First-principles data

DFT (LDA) gives Nb3 Ru1 in P4/mmm a near-Fermi-level density of states (DOS, window half-width ≈ 0.2 eV) of 0.693 states/eV per atom and a Fermi velocity averaged over the Fermi surface of 4.512 10⁵ m/s.
HISS gives As1 In6 P3 Sb2 in P3m1 (-0.5% uniaxial deformation along [11̄00]) a computed smallest direct gap of 0.335 eV.
DFT-PBEsol gives Al2 Se2 Te1 in I4₁md a lowest ω_opt(Γ) (< 0 if imaginary) of 43.93 1/cm, a mean high-frequency relative permittivity of 6.274, an isotropically averaged refractive index n(λ → ∞) of 2.505 and a birefringence Δn (ne − no) of -0.080.
DD-RSH-CAM predicts that In1 N4 Sc1 Y2 in Cmmm (at 2.5 GPa) has a computed smallest direct gap of 1.917 eV.